Calculated properties

r2SCAN gives an ultrathin sheet of MnPS3 (remark: doubtful: it includes the strain energy of another functional's geometry) a formation enthalpy of -0.34 eV/atom.
PET-OMAD-S (machine-learned potential) gives InBP2 (R3m, #160) a formation enthalpy of 0.12 eV/atom.
WC predicts that WMoGeSi3 (Amm2, #38) has a formation enthalpy of -0.37 eV/atom.
vdW-DF-cx predicts that NaLiNbO2 (P3m1, #156) has a formation enthalpy of -1.84 eV/atom.
PBE gives TiNbCN (P-6m2) a formation enthalpy of -0.94 eV/atom.
PBEsol gives GaBNP (P3m1, #156) a formation enthalpy of -0.48 eV/atom.
MACE-MPA-0 (machine-learned potential) predicts that wurtzite ZnS (P63mc, #186) (initialized in the wurtzite phase) has a formation enthalpy of -0.81 eV/atom. Experimentally, ZnS (zincblende, F-43m) has a formation enthalpy of -206 kJ/mol (298.15 K).
PET-OMat-S (machine-learned potential) predicts that Ag2In (Amm2, #38) has a formation enthalpy of -0.03 eV/atom.